DFT results

[PBE] rhombohedral BaHfCCl [R3m, no. 160]: DOS within ~0.4 eV of E_F = 0.345 states/eV per atom
[PBEsol] trigonal CoPtNi [P3m1, no. 156]: average volume per atom = 12.3 Å3/atom
[r2SCAN] tetragonal Ga₃AsSb₂ [I4̄m2, no. 119], neutral Li interstitial defect, cell size N_atoms = 30: largest atomic shift in the host crystal = 0.116 Å
[PBEsol] PdAu, (001)-cut slab, roughly 12 Å in thickness, corresponding to a {111} face of the cubic parent: E_vac − E_F = 5.42 eV
[PBE] orthorhombic Co₃NiSi₈ [Pmmm, no. 47], Cu atom occupying a Co lattice site (site 1 of 2), sublattice concentration 1/6: DOS within ~0.4 eV of E_F = 0.211 states/eV per atom
[PET-OMat-S (machine-learned potential)] CuZnS4 [P21/c]: formation energy per atom = -0.23 eV atom⁻¹
[PBE+D3(BJ)] trigonal W₃MoS₇Se [P3m1, no. 156], neutral S vacancy defect (site 4 of 7), cell size N_atoms = 48: average outward movement of the atoms coordinating the defect site = -0.045 Å, largest atomic shift in the host crystal = 0.051 Å
[PBE] trigonal Ge₆SiC [P3m1, no. 156], Mn atom occupying a Si lattice site, sublattice concentration 1/4: DOS within ~0.4 eV of E_F = 0.161 states/eV per atom, spin polarisation in the vicinity of the Fermi level = 22.94 %, M_tot per cell = 3.318 Bohr magnetons, largest local magnetic moment (spin contribution) = 3.093 Bohr magnetons